Computed values

crystal & symmetry & method & remark & result \\
\hline
BTe & R-3m & r2SCAN+SOC & - & energy separation between the VBM and the split-off band 0.78 eV; SOC-induced valence-band spin splitting 0.00 meV; VB spin-splitting coefficient α 0.00 eV Å; spin splitting Δ$_{CB}$ 0.00 meV; conduction-band spin-splitting constant α 0.00 eV Å \\
LaAgIn$_5$ & P4/mmm & r2SCAN & metallic, and in good metals electrons carry most of the heat & electronic thermal conductivity from the Wiedemann–Franz law at 300 K 33 W/(m K); ratio of bulk modulus to shear modulus 2.38; speed of sound (longitudinal) 3.41 km/s; sound velocity v$_T$ (shear mode) 1.77 km/s; mean acoustic wave velocity 1.98 km/s; Θ$_D$ 199 K; κ$_L$,min 0.44 W/(m K) \\
CaCu$_2$S$_2$ & I4$_1$/amd & r2SCAN & - & volume per atom 20 A^3/atom \\
In$_4$GaI$_5$ & I4/m & r2SCAN+rVV10 & - & volume per atom 39 A^3/atom \\
Mg$_2$Au$_3$In & P4/mmm & r2SCAN & - & R(450 nm) 84 %; R(550 nm) 85 %; R(633 nm) 85 %; R(650 nm) 85 % \\
La$_3$YCo & C2/m & r2SCAN & - & mean net atomic charge of La from Bader analysis 0.35 e; mean net atomic charge of Y from Bader analysis 0.74 e; mean net atomic charge of Co from Bader analysis -1.78 e \\
LaMgGe & P4/nmm & r2SCAN & - & color coordinate L* 77; colour parameter a* 2; b* (CIELAB color) -2; C* value in CIELAB color space 3 \\
Ta$_4$WMn$_5$ & P4/mmm & r2SCAN & - & volume per atom 14 A^3/atom \\
Y$_5$ScAg$_4$ & P4/mmm & r2SCAN & - & G-modulus 30.8 GPa; Young modulus 79.6 GPa; Poisson ratio 0.29; density 6.10 g/cc; bulk modulus 64.6 GPa; A^U 0.11 \\
LaEuBr$_4$ & C2/c & r2SCAN+rVV10 & - & formation energy per atom -2.2 eV per atom \\
1T-CrSe$_2$ & - & r2SCAN+rVV10 & - & zz component of the Cr electric-field-gradient tensor in its principal axis system -1.03 ×10²¹ V/m²; (V$_{xx}$ − V$_{yy}$)/V$_{zz}$ at the Cr site 0.00; Cr quadrupolar coupling magnitude 3.75 MHz; highest Cr NQR frequency 1.87 MHz; zz component of the Se electric-field-gradient tensor in its principal axis system -3.25 ×10²¹ V/m²; (V$_{xx}$ − V$_{yy}$)/V$_{zz}$ at the Se site 0.00 \\
BaIrGe$_2$ & Cmcm & r2SCAN & - & volume per atom 23 A^3/atom \\
Rb3Ba2NpO6 & C2/m & r2SCAN & - & site-projected magnetic moment of Np 1.85 Bohr magnetons \\
Sr$_4$Fe$_3$WO$_{12}$ & P4/mmm & r2SCAN+U & - & energy above hull (E$_{hull}$) 3 meV per atom; density 6.13 g/cc \\
Y2Zr & I4/mmm & r2SCAN & - & absorption cross section per unit volume of a small sphere in water from 400 to 700 nm 20 μm²/μm³; absorption cross section per unit volume of a small sphere in water from 700 to 1350 nm 5.6 μm²/μm³ \\
MgFe4As12 & Im-3 & r2SCAN & - & occupation n_3d per Fe atom 6.9; iron 3d band centre (filled states only, Fermi level at zero) -1.82 eV; occupation n_4s per As atom 1.7; arsenic 4s band centre (filled states only, Fermi level at zero) -10.90 eV; occupation n_4p per As atom 3.4; arsenic 4p band centre (filled states only, Fermi level at zero) -3.47 eV \\